rev-vdW-DF2//r2SCAN+rVV10 gives the reaction N(surface) + 3/2 F2(g) → 3 F(surface) + 1/2 N2(g) on AlN(0001), with three F for every four top Al atoms, after replacing 2.0 N per nm² by 3 F each (1.00 nm² cell) (remark: not checked against measurements; a rebuilt layer, which a real surface needn't reach; the polar slab has an unscreened field) a mean reaction energy (from zero up to this coverage) of -11.39 eV.